orthorhombic sodium tetrafluoroborate, pressure: 4.5 GPa
functional: HSE06
maximum first-shell F–neighbour separation r_max: 1.392 Å
ΔV/V: -12.33 %

W2OF8 in C2/m, No. 12
functional: r2SCAN+rVV10
maximum first-shell F–neighbour separation r_max: 2.086 Å

MoN2F4 in P-1
functional: r2SCAN+rVV10
maximum first-shell F–neighbour separation r_max: 2.074 Å

lithium fluorosulfonate in C2/m, No. 12, -1.5% biaxial strain parallel to (001)
functional: r2SCAN+D3(BJ)
maximum first-shell F–neighbour separation r_max: 1.570 Å
ε_⊥ (normal to the (001) plane): 0.957 %

gold difluoride in Cmce, No. 64, +1% [001] uniaxial strain
functional: r2SCAN+D3(BJ)
maximum first-shell F–neighbour separation r_max: 2.088 Å
mean transverse strain ε_trans: -0.385 %

ScAg2F5 in Immm, No. 71
functional: r2SCAN
maximum first-shell F–neighbour separation r_max: 2.011 Å

tetrafluoroethylene in P21/c, No. 14, pressure: 2 GPa
functional: HSE06+D3
maximum first-shell F–neighbour separation r_max: 1.316 Å
ΔV/V: -11.60 %

CoK2F2Br2 in C2/m, No. 12, +2% biaxial strain parallel to (001)
functional: HSE06
maximum first-shell F–neighbour separation r_max: 1.928 Å
ε_⊥ (normal to the (001) plane): -1.761 %

LaGeN2F in Cmcm, No. 63, -0.8% [100] uniaxial strain
functional: HSE06
maximum first-shell F–neighbour separation r_max: 3.175 Å
mean transverse strain ε_trans: 0.143 %

fluorine in C2/m, No. 12
functional: r2SCAN+D3(BJ)
remark: doubtful
maximum first-shell F–neighbour separation r_max: 1.399 Å

Ca5B3O9F in Cm, No. 8, -0.75% [010] uniaxial strain
functional: r2SCAN
maximum first-shell F–neighbour separation r_max: 2.455 Å
mean transverse strain ε_trans: 0.202 %

SnCa3F2 in Cmcm, No. 63, +1.6% biaxial strain parallel to (001)
functional: r2SCAN
maximum first-shell F–neighbour separation r_max: 2.311 Å
ε_⊥ (normal to the (001) plane): -0.943 %